DFT results

revPBE run on Na2MnCl4 (Pbam), (010) surface, 18.1 Å film finished: ionization energy = 5.32 eV
GGA-PBEsol run on NaNbO₃, (10-11) slab, approx. thickness 9 Å, Se instead of the outermost O finished: ionization energy = 6.24 eV
GGA-PBEsol run on beta-Si3N4 (P63/m), (0001) surface, 5.9 Å film finished: ionization energy = 6.08 eV
HSE06+D3(BJ) run on CdInO₄Sc (#160), (11-20) face, film 7.0 angstroms in thickness finished: ionization energy = 6.53 eV